Crystal	Symmetry	Functional	Result
Ca2PbSn5	Pmmm	PET-MAD-S 1.6 (machine-learned potential)	G<sub>Hill</sub> 14.94 GPa; modulus of elasticity (Hill average) 40.27 GPa; polycrystalline Poisson's ratio ν (Hill average) 0.348; isotropic aggregate V<sub>P</sub> 3.083 km s⁻¹; transverse wave speed c<sub>T</sub> in a polycrystalline solid 1.489 km s⁻¹; Debye characteristic temperature from elastic data 165.8 K
Cu2FeTiSe4	I-42m	SevenNet-l3i5 (machine-learned potential)	G<sub>Hill</sub> 10.97 GPa; modulus of elasticity (Hill average) 30.64 GPa; ω<sub>max</sub>(Γ) of the simulation cell 289.0 1/cm; polycrystalline Poisson's ratio ν (Hill average) 0.396; isotropic aggregate V<sub>P</sub> 3.544 km s⁻¹; transverse wave speed c<sub>T</sub> in a polycrystalline solid 1.470 km s⁻¹
cubic SrPbTi<sub>2</sub>O<sub>6</sub>	Fm-3m, #225	DFT (PBE)	G<sub>Hill</sub> 99.05 GPa; modulus of elasticity (Hill average) 249.4 GPa; elastic modulus C<sub>11</sub> 297.9 GPa; elastic modulus C<sub>12</sub> 109.6 GPa; elastic modulus C<sub>44</sub> 102.5 GPa
trigonal Ga<sub>2</sub>InSbAs<sub>2</sub>	P3m1, #156	DFT (PBEsol)	G<sub>Hill</sub> 29.79 GPa; modulus of elasticity (Hill average) 75.73 GPa; elastic modulus C<sub>11</sub> 97.02 GPa; elastic modulus C<sub>12</sub> 33.76 GPa; elastic modulus C<sub>13</sub> 29.73 GPa; elastic modulus C<sub>33</sub> 116.7 GPa